Calculated properties

[optB88-vdW//rev-vdW-DF2] Ti(C2H5)(CH3)Cl2* decomposition to Ti(CH3)Cl2* + C2H5* on an Al-terminated γ-TiAl(110) slab (remark: this method puts whole depositions too far uphill): reaction energy with each species adsorbed separately = 0.31 eV
[ωB97M-V//r²SCAN+rVV10] H-terminated GaN(0001), reaction GaCH3(g) + H* → GaH(CH3)* (insertion in a surface bond) at a surface Ga atom, 0.75 ML H coverage, 1.05 nm² surface cell (remark: not checked against measurements; other bonds change too): reaction energy relative to the separated reactants = -2.03 eV